CaRu2As2 (I4/mmm) was studied in PET-OMat-S (machine-learned potential), where its V/N equals 19 A^3/atom.
Within r2SCAN, the (001) surface of SrN (C2/m) (6.6 Å film) is found to have a mean nearest-neighbor separation of 2.154 Å, a z_max − z_min of the slab's atomic positions of 4.997 Å and a shortest interatomic contact of 1.216 Å.
Nb substituting for V in MgV2O4 (I41/amd) (1 in 8) was studied in r2SCAN, where its lattice parameter a equals 5.938 Å, its c-axis length equals 8.559 Å, its ⟨d⟩ from the doped site to its 6 NNs equals 2.025 Å and its lattice volume change on a per-atom basis equals 2.568 %.
Au at the In position (Au_In) (site 1 of 2) in indium vanadate-I (1 in 4) was studied in WC, where its cell spin magnetic moment equals 2 μB and its highest spin moment of any atom equals 0.826 μB.
A neutral Mo antisite on the Zn site (MoZn) in MoPd6Zn (P4/mmm, #123) (32-atom cell, from the pure elements) was studied in HSE06 (remark: doubtful: it includes the strain energy of another functional's geometry), where its defect formation enthalpy ΔH_f equals 3.1 eV.
Within WC, the (110) surface of LaCu2F6 (C2/m) (7.4 Å film) (remark: doubtful: it includes the strain energy of another functional's geometry) is found to have a specific surface energy of 0.3 J/m².
Within LDA, the InPS2Se2 (100) surface (C2, #5) (14.7 Å film) is found to have an E_vac − E_CBM of 4.5 eV.
Within PBEsol, CrMo2WPt4Pd4 (Pmm2) is found to have a density of states within about 0.4 eV of the Fermi energy of 0.721 states/eV per atom, an electron spin polarization in an energy window around E_F of 11.62 %, a highest spin moment of any atom of 1.694 μB and an alloy formation enthalpy from the Pmm2 parent compounds MoWPt2Pd2 and CrMoPt2Pd2 of 0.112 meV/atom.
Within N12, the Ca3Zn2Ga (110) surface (P4/mmm, #123) (5.1 Å film) is found to have an electron work function of 2.6 eV.
Within r2SCAN, Eu at the K position (EuK) in KTlCl2 (R3m, #160) (1 in 7) is found to have a calculated maximum bandgap in the neighbourhood of the Fermi energy of 2.954 eV and a calculated highest occupied to lowest unoccupied eigenvalue gap of 0.197 eV.
Within PBEsol, Mn at the Ti position (MnTi) in Ti2MoCu (P4/mmm, #123) (1 in 16) is found to have a substitution energy of 0.8 eV.
Within r²SCAN+rVV10, the (10-10) surface of Rh7Co2 (P-31m) (7.9 Å film) (remark: not the ground state) is found to have an electron work function of 4.5 eV.
Ra2CaWO6 (Fm-3m) was studied in PET-MAD-S 1.6 (machine-learned potential), where its V/N equals 16 A^3/atom.
Within LDA, Al at the Zn position (AlZn) (site 1 of 3) in Cd3HgZn3Te7 (R3m, #160) (1 in 9) (remark: doubtful: it includes the strain energy of another functional's geometry) is found to have a substitution energy of 0.5 eV.
Within MS1, the RbNaPb2As2 (11-20) surface (P3m1, #156) (6.4 Å film) is found to have a calculated electronic band gap of 0.5 eV.
Within PET-MAD-S 1.6 (machine-learned potential), the Rb2CuAuCl2Br4 (100) surface (I4/mmm, #139) (11.1 Å film) is found to have a specific surface energy of 0.2 J/m².